DFT results

Task: estimate the HISS result for N on O's site near the interface of amorphous Al2O3 on amorphous InGaZnO4 (2.6 Å into the amorphous Al2O3 from interface 2, at a site bonded to 2 Al) (remark: one site in one model; a metastable level in HSE06; not converged with the cell's size; its depth differs with its charge; the same calculation in HSE06 missed its lab check).
Answer: (+3/+2) charge transition level above the VBM of amorphous InGaZnO₄ 1.02 eV and (+2/+1) charge transition level above the VBM of amorphous InGaZnO₄ 1.88 eV

Q: What does TASK give for near-interface Ga_Si in a-SiO₂/a-InGaZnO₄ (model 2) (at a depth of 2.8 Å in amorphous SiO₂ from interface 1, 4-fold coordinated by O) (remark: one site in one model; one charge is only metastable; involves a charge at which the stack's own anions bond to each other; the same calculation in HSE06 missed its lab check)?
A: The (+1/0) charge transition level above the VBM of amorphous InGaZnO₄ is -0.46 eV and the (+1/-1) charge transition level above the VBM of amorphous InGaZnO₄ is -0.41 eV.